cubic Hf4CN3 [Pm-3m, No. 221], fixed Nb4CN3 cell
functional: r2SCAN
nearest-neighbor distance averaged over all atoms: 2.214 angstrom
average Hf-site bond length (6 nearest neighbors): 2.214 angstrom

monoclinic ZrHf3S6Se2 [Pm, No. 6], under biaxial strain of +4.5% in the (001) plane, other dimensions fixed
functional: PBE+D3(BJ)
directional harmonic mean hole mass ⟨1/m_h*⟩⁻¹: 0.736 mₑ
energy relative to the unstrained structure: 40.95 meV/atom
mean in-plane stress (negative in compression): 6.099 GPa

tetragonal strontium silicide Sr5Si3 [I4/mcm, No. 140], +1.5% (001) biaxial strain
functional: PBEsol
energy relative to the unstrained structure: 2.580 meV/atom
mean in-plane stress (negative in compression): 0.927 GPa

B4PAsSb2 [Pm]
functional: LDA
conduction-band effective mass: 0.30 mₑ

TiCuAl4 [Amm2]
functional: PBE
electronic DOS in a window of about ±0.2 eV centered on the Fermi energy: 0.335 states/eV per atom

Li2MnCoAs2 [P-4m2], -1.2% biaxial strain in the (001) plane
functional: MACE-MPA-0 (machine-learned potential)
energy relative to the unstrained structure: 1.903 meV/atom
mean in-plane stress (negative in compression): -1.750 GPa

wurtzite GeC [P63mc], at 3 GPa
functional: WC
computed minimum direct band gap: 2.922 eV

orthorhombic ScNbO4 (scandium niobate) [Cmmm, No. 65]
functional: PBE
cell volume per atom: 12.1 A^3/atom

hexagonal LuAlO3 (LuAP) [P6_3/mmc, No. 194]
functional: PBEsol
lattice parameter a: 3.369 angstrom
unit-cell parameter c: 11.49 angstrom
ρ: 7.348 g/cm^3
nearest-neighbor distance averaged over all atoms: 1.928 angstrom
experiment: a = 3.614, c = 10.5 Å; LuAlO3 (perovskite, Pnma): density = 8.34 g/cm³ (single crystal)

trigonal cadmium zinc sulfide Cd2ZnS3 [P3m1, No. 156]
functional: r2SCAN
directional harmonic mean hole mass ⟨1/m_h*⟩⁻¹: 0.381 mₑ

B1-molybdenum mononitride [Fm-3m, No. 225]
functional: LDA
remark: doubtful: it includes the strain energy of another functional's geometry
total energy with respect to the P63mc structure: 403.1 meV/atom

chalcopyrite magnesium silicon nitride, +2% strain applied along the [110] axis
functional: PET-OMAD-S+D3(BJ) (machine-learned potential)
energy relative to the unstrained structure: 2.107 meV/atom
longitudinal stress in uniaxial tension (+) or compression (−): 3.177 GPa

Ge2SSe, sheet, +1% biaxial strain in its plane
functional: SevenNet-l3i5 (machine-learned potential)
lowest zone-center optical phonon frequency (negative if imaginary): 63.34 cm⁻¹

orthorhombic zirconium hafnium germanide ZrHfGe2 [Pmmn, No. 59]
functional: PBE
ΔH_f: -0.54 eV per atom

monoclinic Ge2STe [Pm, No. 6]
functional: WC
cell volume per atom: 24.6 A^3/atom

Sb2O2ClBr, two-dimensional crystal, +4.8% in-plane uniaxial strain perpendicular to the shortest lattice vector
functional: PBEsol
in-plane strain perpendicular to the loading direction: -1.662 %

orthorhombic sodium manganese oxide Na5MnO4 [Pmn2_1, No. 31], in the ferromagnetic phase
functional: TPSS
total magnetic moment per atom: 0.40 μB per atom

tetragonal sodium calcium vanadium oxide Na2Ca2V3O10 [I4/mmm, No. 139]
functional: PBE+U
total magnetic moment per atom: 0.06 μB per atom

SiGeO4 [F-43m]
functional: r2SCAN
remark: doubtful: two programs disagree under PBEsol
cell volume per atom: 18.8 A^3/atom

tetragonal cesium copper nickel fluoride Cs4CuNiF8 [P4/mmm, No. 123]
functional: r2SCAN
total magnetic moment per atom: 0.21 μB per atom

rhombohedral ZrGeO4 (zirconium germanate) [R-3m, No. 166]
functional: HSE06@PBE
computed minimum direct band gap: 6.285 eV

trigonal InB2N2P [P3m1, No. 156]
functional: rev-vdW-DF2
ΔH_f: -0.47 eV per atom

orthorhombic barium strontium nickel oxide BaSrNiO3 [Imm2, No. 44], at a pressure of 3 GPa
functional: PET-OMat-S (machine-learned potential)
cell volume per atom: 15.6 A^3/atom

orthorhombic cobalt nickel silicide CoNi2Si6 [Immm, No. 71], under biaxial strain of +3% in the (001) plane, other dimensions fixed
functional: PET-OMat-S (machine-learned potential)
energy relative to the unstrained structure: 23.45 meV/atom
mean in-plane stress (negative in compression): 9.092 GPa